Computed values

- ordered Li2Mg0.5Hg0.5 in P-3m1: DFT (r2SCAN) magnetic moment 0.00 μB/atom
- Rb2PdS8 in I41/acd: r2SCAN+rVV10 ΔEf -0.52 eV per atom
- Ba3ZnON2 in P4/mmm: r2SCAN+rVV10 crystallographic density Dx 5.68 g/cm³, formation energy ΔEcp relative to the most competing phases 9 meV per atom, cohesive energy (E_coh) 4.24 eV per atom
- HgCTe in Cmcm, NM calculation: r2SCAN+rVV10 average volume per atom 24.3 Å³/atom